Calculated properties

Compound & Symmetry & Functional & Result \\
\hline
orthorhombic HfRuP & No. 62 & r2SCAN & interband ε$_{2}$ at 3 eV 17; interband ε$_{2}$ at 5 eV 11 \\
tetragonal Sc$_{3}$Pd$_{2}$Zn & No. 123 & r2SCAN & interband ε$_{2}$ at 3 eV 6.9; interband ε$_{2}$ at 5 eV 13 \\
orthorhombic Ti$_{2}$CuGa$_{3}$ & No. 69 & r2SCAN & interband ε$_{2}$ at 0.5 eV 48; interband ε$_{2}$ at 0.75 eV 39; interband ε$_{2}$ at 1 eV 32; interband ε$_{2}$ at 1.25 eV 27; interband ε$_{2}$ at 1.5 eV 22; interband ε$_{2}$ at 2 eV 15 \\
tetragonal Sc$_{3}$Rh$_{2}$Cu & No. 123 & r2SCAN & interband ε$_{2}$ at 3 eV 7.0; interband ε$_{2}$ at 5 eV 12 \\
Sr2AgSi & R3m & r2SCAN+rVV10 & interband ε$_{2}$ at 3 eV 4.7; interband ε$_{2}$ at 5 eV 3.8 \\
hexagonal Sr$_{2}$Pt$_{6}$Ge$_{3}$ & No. 189 & r2SCAN & interband ε$_{2}$ at 0.5 eV 58; interband ε$_{2}$ at 0.75 eV 34; interband ε$_{2}$ at 1 eV 35; interband ε$_{2}$ at 1.25 eV 20; interband ε$_{2}$ at 1.5 eV 17; interband ε$_{2}$ at 2 eV 18 \\
tetragonal Rh$_{2}$HfAl & No. 123 & r2SCAN & interband ε$_{2}$ at 0.5 eV 13; interband ε$_{2}$ at 0.75 eV 17; interband ε$_{2}$ at 1 eV 19; interband ε$_{2}$ at 1.25 eV 24; interband ε$_{2}$ at 1.5 eV 23; interband ε$_{2}$ at 2 eV 14 \\
cubic MgNbCo$_{2}$ & No. 225 & r2SCAN & interband ε$_{2}$ at 0.5 eV 14; interband ε$_{2}$ at 0.75 eV 15; interband ε$_{2}$ at 1 eV 21; interband ε$_{2}$ at 1.25 eV 25; interband ε$_{2}$ at 1.5 eV 29; interband ε$_{2}$ at 2 eV 30 \\
tetragonal Sc$_{3}$Ag$_{2}$Ga & No. 123 & r2SCAN & interband ε$_{2}$ at 3 eV 9.2; interband ε$_{2}$ at 5 eV 7.9 \\
cubic PdInTe & No. 216 & r2SCAN & interband ε$_{2}$ at 3 eV 14; interband ε$_{2}$ at 5 eV 8.5 \\
monoclinic YScAg$_{6}$ & No. 12 & r2SCAN & interband ε$_{2}$ at 0.5 eV 73; interband ε$_{2}$ at 0.75 eV 47; interband ε$_{2}$ at 1 eV 30; interband ε$_{2}$ at 1.25 eV 13; interband ε$_{2}$ at 1.5 eV 10; interband ε$_{2}$ at 2 eV 10 \\
monoclinic NbV$_{4}$N$_{2}$ & No. 12 & r2SCAN & interband ε$_{2}$ at 3 eV 20; interband ε$_{2}$ at 5 eV 9.2 \\